Simulation summary

Formula  Space group  Functional  Result
Hf4C2SbAs  P-6m2  r2SCAN  mean Bader charge (Hf) 1.77 e; mean Bader charge (C) -2.25 e; mean Bader charge (Sb) -1.10 e; mean Bader charge (As) -1.47 e
C8H16Cl2S2Se  C2/c, No. 15  r2SCAN+rVV10  electron mass (at 13° from the normal to the bc plane) 0.89 m_e; electron mass (along b) 1.9 m_e; electron mass (at 13° from c) 16 m_e
La3Y4Ag  P4/mmm, No. 123  r2SCAN  energy of formation -0.06 eV per atom
Pd5PtIn6  Cmmm, No. 65  r2SCAN  states at Fermi level with spin-orbit coupling 0.29 per eV per atom
V3SIBr6  Cm, No. 8  r2SCAN+U+rVV10 shifted to the HSE06 gap  refractive index at long wavelengths 2.29; electronic permittivity 5.25; refractive index at 589 nm 2.66; birefringence at long wavelengths 0.303; birefringence at 589 nm 0.674; onset of direct absorption at 1 per μm 2.17 eV
Ir(SH)S  P21/m  r2SCAN+rVV10 shifted to the HSE06 gap  refractive index at 589 nm (perpendicular to the bc plane) 2.79; refractive index at 589 nm (along b) 3.10; refractive index at 589 nm (along c) 3.11
Sr3Rh7Ga2  R-3m, No. 166  r2SCAN  field gradient Vzz (Ga) -10.9 ×10²¹ V/m²; field gradient's asymmetry (Ga) 0.00; quadrupole coupling size (Ga) 45.2 MHz; highest NQR line (Ga) 22.6 MHz
Ba3TiSb3  Cmce, No. 64  r2SCAN+rVV10  nearest neighbours (Ti–Sb) 2.73 Å; nearest neighbours (Ba–Sb) 3.45 Å
Y2MnAgC  P4/mmm, No. 123  r2SCAN  largest spin moment within a sphere 3.00 μB
CuCoOS  P21/m  r2SCAN  electrons per atom (filled shells, S 3p) 4.9; band centre from the Fermi level (filled shells, S 3p) -3.83 eV
Ca3MgO4  P4/mmm, No. 123  r2SCAN + spin-orbit coupling  r2SCAN gap with the coupling 4.37 eV
Nb12Al3Sn  Pmmm  r2SCAN  plasma frequency 3.05 eV; rms Fermi velocity 2.17 ×10⁵ m/s; resistivity times mean free path 12.7 ×10⁻¹⁶ Ω m²; lowest plasma frequency 2.94 eV; highest plasma frequency 3.23 eV; resistivity times mean free path along best axis 11.2 ×10⁻¹⁶ Ω m²
V5Mo4  I4/mmm, No. 139  r2SCAN  absorption of a small sphere in water (400 to 700 nm) 10 μm²/μm³; absorption of a small sphere in water (700 to 1350 nm) 3.9 μm²/μm³
BaAsF5  P-1, No. 2  r2SCAN  mean electron mass 4.40 electron masses
C17H23Cl2N3O2Zn  P1  r2SCAN+rVV10  bulk over shear modulus 1.91; longitudinal sound speed 3.42 km/s; transverse sound speed 1.90 km/s; mean sound speed 2.11 km/s; Debye temperature 298 K; minimum lattice thermal conductivity 0.90 W/(m K)
Ag2NpO4  C2/m, No. 12  r2SCAN  electron mass (along b) 2.0 m_e; electron mass (along c) 14 m_e